{"compound": "Si interface diffusion at the Mo(110) ∥ TaN(0001) CSL interface (WC-type TaN, Ta termination)", "system": "periodic interface cell with 15:14 surface cells, 0.4° between the lattices, TaN strain 1.4% × -0.7%", "method": "r²SCAN", "remark": "this method missed its lab check; an idealized interface; may depend on the cell's width", "migration barrier of the Si interstitial or interstitialcy (along [-111]) [eV]": 2.85}